K2HSeI (P21/m) / r2SCAN / static dielectric constant ε_0: 5.4
Cu2GaGe3 (P-4m2) / r2SCAN / ρλ product along [001]: 9.638 10⁻¹⁶ Ω m²
Y2PdAg (Fm-3m) / PET-OMAD-S (machine-learned potential) / bulk modulus B: 83 GPa
Li2InO2F (P-3m1) / r2SCAN / ΔE_f: -2.36 eV atom⁻¹
RuPtNiAl3 (P4mm) / PBEsol+SOC / near-Fermi-level density of states (DOS, window half-width ≈ 0.4 eV): 0.325 states/eV per atom
ScGa3O6 (P-6m2) / PBEsol / orientationally averaged effective hole mass (harmonic average): 0.579 m0 / polycrystalline shear modulus in the Voigt-Reuss-Hill approximation: 52.70 GPa / VRH Young's modulus: 144.4 GPa / elastic stiffness coefficient c11: 274.1 GPa / elastic stiffness coefficient c12: 227.1 GPa
AlSiP (R3m), +0.75% biaxial strain in the (11-20) plane / r2SCAN / out-of-plane strain ε_⊥ for the (11-20) orientation: -0.406 %
LiNbO2 (P6_3/mmc) / SOGGA (remark: without LO-TO splitting) / highest-frequency Γ mode without LO–TO splitting: 708 cm^-1
Mg2RuGa3 (R-3m) / HSE06 / V/N: 16.5 Å³ per atom
chalcopyrite AgGaS2 (I-42d), -0.75% uniaxial strain along [001] / r2SCAN / ⟨ε_⊥⟩: 0.292 %
GaAl2BN4 (I-4) / PBEsol / elastic stiffness coefficient c13: 175.4 GPa / elastic stiffness coefficient c33: 336.3 GPa / elastic stiffness coefficient c44: 202.0 GPa / Poisson's ratio (Hill): 0.241 / estimated Vickers hardness (empirical correlation): 21.82 GPa / polycrystalline longitudinal sound velocity: 10.02 km/s
InTa3B8 (P6/mmm) / r²SCAN+SOC / near-Fermi-level density of states (DOS, window half-width ≈ 0.4 eV): 0.244 states/eV per atom
HgAl4As4S (R3m) / HISS / CBM effective mass: 0.18 m0
Ca2HgNSb (P4/mmm) / PBEsol / V/N: 21.2 Å³ per atom
L21 YCu2In / r2SCAN / electron MFP at 300 K: 9.146 nm
InPt2Te3 (P-3m1) / mBEEF / ΔE_f: -0.33 eV atom⁻¹